Computed values

With r²SCAN, we obtain for the Si_{Al} defect in AlSb (charge state -1, Si relaxed off-center, resembling an interstitial–vacancy pair) a distance r(Si–Sb) to the 4th nearest Sb (counting atoms neighbouring Si or its site before relaxation) of 4.09 Å and a radial force constant for the 4th shortest Si–Sb contact (counting Sb atoms neighbouring Si or its unrelaxed site) of 0.2 eV/Å².